[PBE+D3(BJ)] rock-salt sodium hydride: mean electronic relative permittivity = 3.124
[DFT (PBEsol)] AlBN2 (Pmn21): mean electronic relative permittivity = 4.845
[DFT (PBEsol)] ordered Cd0.5Mg0.25Zn0.25Se (Pm) (remark: doubtful): mean electronic relative permittivity = 6.755, long-wavelength refractive index (mean over directions) = 2.599
[DFT (PBEsol)] ilmenite-type MgGeO3 (R-3): mean electronic relative permittivity = 3.612, long-wavelength refractive index (mean over directions) = 1.901, birefringence (extraordinary less ordinary index) = -0.093 [experimental value: MgGeO3 (phase not stated): refractive index = 1.759 (at 589 nm, greatest principal value)]
[DFT (PBEsol)] ordered BeTe0.75Se0.25 (P-43m): mean electronic relative permittivity = 7.256, long-wavelength refractive index (mean over directions) = 2.694, birefringence (extraordinary less ordinary index) = 0.000
[DFT (PBEsol)] Na3AuO (Pm-3m) (remark: doubtful): mean electronic relative permittivity = 6.582
[DFT (PBEsol)] Mg3Zn2CdTe6 (P31m) (remark: doubtful): mean electronic relative permittivity = 7.135, long-wavelength refractive index (mean over directions) = 2.671
[DFT (PBEsol)] CsRb3Cl4 (Im-3m): mean electronic relative permittivity = 2.807, long-wavelength refractive index (mean over directions) = 1.675, birefringence (extraordinary less ordinary index) = 0.000
[DFT (PBEsol)] MgZnAl4O8 (F-43m): mean electronic relative permittivity = 3.272, long-wavelength refractive index (mean over directions) = 1.809, birefringence (extraordinary less ordinary index) = 0.000
[DFT (r2SCAN)] zinc-blende aluminum phosphide (F-43m): mean electronic relative permittivity = 7.325, long-wavelength refractive index (mean over directions) = 2.707, birefringence (extraordinary less ordinary index) = 0.000 [experimental value: electronic permittivity = 7.5 (zinc-blende), refractive index = 3.027 (zincblende, 300 K)]
[DFT (r2SCAN)] MgZn3SnSiO8 (R3m): mean electronic relative permittivity = 3.858, long-wavelength refractive index (mean over directions) = 1.964, birefringence (extraordinary less ordinary index) = 0.019
[DFT (LDA)] ordered AlP0.5As0.5 (Pmn21) (remark: doubtful): mean electronic relative permittivity = 8.983, long-wavelength refractive index (mean over directions) = 2.997